Computed values

Task: estimate the HSE result for Cu on Ge's site in rutile GeO2 (P42/mnm) (charge 0, spin 3/2, about Cs symmetry, nucleus: Ge with 6 O at 1.82 to 1.97 Å, 2.95 Å from the atom with the most spin) (remark: the isotropic part lacks core polarization).
Answer: principal HFCC A(⁷³Ge), smallest in magnitude 4.04 MHz, intermediate-magnitude principal value of the ⁷³Ge hyperfine tensor 4.32 MHz and principal component of A(⁷³Ge) with the largest absolute value 4.44 MHz

Q: What does HSE give for Si on Ge's site next to interstitial H in diamond-cubic Ge (Fd-3m) (at the measured lattice, charge 0, spin 1/2, about C3v symmetry, nucleus: Ge with 4 Ge at 2.43 to 2.45 Å, 6.65 Å from the atom with the most spin, mean of 3 alike) (remark: this charge is never the stable one; probably depends on the cell's size; the isotropic part lacks core polarization)?
A: The principal HFCC A(⁷³Ge), smallest in magnitude is -11.1 MHz, the intermediate-magnitude principal value of the ⁷³Ge hyperfine tensor is -11.7 MHz and the principal component of A(⁷³Ge) with the largest absolute value is -12.1 MHz.